r²SCAN+U gives interstitial B in CaNiVO(PO4)2 (space group Pnma) a relaxation volume of one B interstitial of 17.2 Å3 and a net spin moment change of the simulation cell after inserting one boron atom of 1 μB.
r²SCAN predicts that the hafnium zirconium carbide Hf₂ZrC₂ (space group C2/m) has a volume of 15.2 Å³/atom.